{"compound": "zinc-blende gallium monoarsenide", "space_group": "#216", "system": "Cu_Ga–Sn_Ga pair, charge -1, atom: Cu with 4 As at 2.35 Å, part of the defect", "method": "HSE06 ΔSCF on r2SCAN geometries", "remark": "such values missed their lab check, which had only other elements; one k-point can split like atoms by about 0.3 eV", "ΔE_B(Cu 2p) relative to Cu_Ga (q = -2) [eV]": 0.32}
{"compound": "cuprite red copper oxide", "system": "Cl_O–H_i pair, charge 0, atom: Cu with 1 O at 1.96 Å, 1 Cl at 2.19 Å and 2 Cu at 2.41 to 2.52 Å, part of the defect", "method": "HSE06 ΔSCF on r2SCAN geometries", "remark": "such values missed their lab check, which had only other elements", "binding-energy shift of the Cu 2p photoemission peak from its position in the defect-free material [eV]": -0.08}
{"compound": "baddeleyite-type hafnium(IV) oxide", "system": "N_O–Cu_i pair, charge 0, on the O site with 4 Hf at 2.14 to 2.25 Å, atom: Cu with 3 O at 1.90 to 2.40 Å, 1 N at 1.92 Å and 5 Hf at 2.56 to 2.83 Å, part of the defect", "method": "PBEsol ΔSCF on r2SCAN geometries", "remark": "such values missed their lab check, which had only other elements", "ΔE_B(Cu 2p) relative to Cu_Hf (q = -3) [eV]": 3.02}